Simulation summary

According to LDA on PBEsol geometries, randomly placed Rh atoms on Al sites in RhAl in Pm-3m (11.8 per 100 lattice sites, or 24% of the Al sites) (remark: a cell changed shape, which a film might not allow) has a density of states at the Fermi level of 0.87 states/(eV atom).